Simulation summary

1. SnLa₂I₂ in P3̄m1, No. 164: r²SCAN+D3(BJ) me* 0.33 m0
2. La6Mn2InGaS14 in P3: r²SCAN (remark: not the ground state; doubtful) me* 1.76 m0
3. NaK₂SbO₄ in I4̄, No. 82: PBEsol me* 0.48 m0
4. Ga₅P₂Sb₃ in Imm2, No. 44: r²SCAN me* 0.07 m0
5. In₂CaSr₂As₄ in C2/m, No. 12: HISS me* 0.27 m0
6. MgPb₄Se₅ in I4, No. 79: r²SCAN me* 0.22 m0
7. SrH₂S₂ in P3̄m1, No. 164: HSEsol me* 0.62 m0
8. SnMgNa₂Se₄ in I4̄, No. 82: PBEsol me* 0.24 m0
9. Pb₂KC₂O₆F in P6₃/mmc, No. 194, 2D sheet, thickness 1 layer: LDA me* 1.38 m0
10. ScKSeTe in R3m, No. 160: LDA me* 0.66 m0
11. AgHg2GaS4 in I-42m: r²SCAN me* 0.08 m0
12. NaKCs₆S₄ in I4̄2m, No. 121: r²SCAN+D4 me* 0.37 m0
13. CdZnSi2As4 in I-4: PBEsol me* 0.07 m0
14. TlCaI₃ in P2₁/m, No. 11, 2D sheet, 3-layer: vdW-DF-cx me* 1.14 m0
15. SnSiGe₂Se₈ in C2, No. 5: r²SCAN (remark: doubtful) me* 0.38 m0
16. Al3B2P4As in Cm: r²SCAN (remark: doubtful) me* 0.37 m0
17. Sn₂Pb₃SeTe₄ in Imm2, No. 44: r²SCAN+rVV10 (remark: doubtful) me* 0.14 m0
18. HgNO₃I in Pnma, No. 62, 2D sheet, 2-layer: r²SCAN me* 1.03 m0
19. RhKTe₂ in P3̄m1, No. 164: LDA me* 0.24 m0
20. Cs3KSc4Te8 in Imm2: BLYP (remark: doubtful) me* 0.70 m0
21. HfSr₂S₄ in Pbam, No. 55: r²SCAN+SOC me* 0.60 m0
22. CsCaInBr6 in P312: r²SCAN+D4 me* 0.80 m0
23. LiNaRbAsCl₆ in R3, No. 146: MS-B86bl (remark: doubtful) me* 1.68 m0
24. CdI2-type calcium diiodide in P3̄m1, No. 164, 2D sheet, thickness 1 layer: r²SCAN+D3(BJ)-ATM me* 0.64 m0